TASK gives CH4N2S (Pmc21) a hole conductivity effective mass (directional harmonic mean) of 1.879 mₑ.
N12 gives MgAu2SiS4 (I-42m) a formation energy of -0.40 eV/atom.
PBEsol gives Ti5Sb (Cmmm) an average volume per atom of 17.1 Å^3/atom.
SevenNet-0 (machine-learned potential) predicts that AgIn2Bi (R3m) has a G_VRH of 3.74 GPa, a Hill Young's modulus EH of 10.90 GPa, an elastic constant C11 of 46.11 GPa, an elastic constant C12 of 39.06 GPa, an elastic constant C13 of 40.46 GPa and an elastic constant C33 of 48.63 GPa.
HSE06 predicts that Hf3NiP (Cmcm) has an average volume per atom of 18.6 Å^3/atom.
MACE-MPA-0 (machine-learned potential) predicts that La2Pt3Cd3 (Amm2) has a min. optical phonon freq. at Γ (imag. as negative) of 49.80 cm⁻¹.
MACE-MPA-0 (machine-learned potential) predicts that Nb3Mo2Rh (Cmmm) has a min. optical phonon freq. at Γ (imag. as negative) of 109.6 cm⁻¹.
SevenNet-l3i5 (machine-learned potential) predicts that Al6N5As (R3) (-1% biaxial strain in the (0001) plane) has an elastic strain energy of 2.641 meV atom⁻¹ and a ⟨σ∥⟩ (tension positive) of -3.528 GPa.